Computed values

r2SCAN+rVV10 run on amorphous TiO2 with 4.1 OH per nm², reaction O-H* + Ti(NMe2)4 → O-Ti(NMe2)3* + HNMe2 (Ti(NMe2)4 = tetrakis(dimethylamido)titanium) at a full inhibitor layer of bis(dimethylamino)dimethylsilane (bound by SiMe2(NMe2)2 + H* → SiC4H12N* + C2H7N; 2.0 per nm²), 1.46 nm² cell (remark: one patch of a glass that a learned potential made) finished: q_Bader of the reacting O atom at the transition state = -1.23 e, q_Bader of the reacting H atom at the transition state = 0.42 e, q_Bader of the reacting Ti atom at the transition state = 2.05 e, q_Bader of the reacting N atom at the transition state = -1.15 e